Simulation summary

According to r2SCAN, the (101) surface of Nb<sub>5</sub>Si<sub>3</sub> (pentaniobium trisilicide) (I4/mcm) (terminated by half a plane of Si, with Nb beneath) has a vacuum work function of 4.11 eV.
According to r2SCAN, the (111) surface of TmNiC<sub>2</sub> (Amm2) (C-terminated, with C and Tm beneath) has a vacuum work function of 3.54 eV.
At the r2SCAN level, the (01-12) surface of Ta2CoAl3 (R-3m) (ending in half a plane of Ta over 2 Al) shows a vacuum work function of 4.09 eV.
According to r2SCAN, the (011) surface of SrAuZn<sub>2</sub>Al (Imm2) (Zn-terminated, with Zn and Au beneath) has a vacuum work function of 4.02 eV.
According to r2SCAN, the (100) surface of BaBi<sub>2</sub>O<sub>5</sub> (Cmcm) (BaBi<sub>2</sub>O<sub>5</sub>-terminated, with BaBi<sub>2</sub>O<sub>5</sub> beneath) has a vacuum work function of 4.39 eV.
At the r2SCAN level, the (010) surface of Sr3Au4Sn4 (Immm) (ending in Sr3Au4Sn4 over Sr3Au4Sn4) shows a vacuum work function of 3.67 eV.
According to r2SCAN, the (111) surface of B2 MgAu (Pm-3m) (ending in Au over Mg) has a vacuum work function of 4.25 eV.
According to r2SCAN, the (100) surface of Sc4PdAg3 (P4/mmm) (ending in PdAg (out of PdAg3) over 4 Sc) has a vacuum work function of 3.88 eV.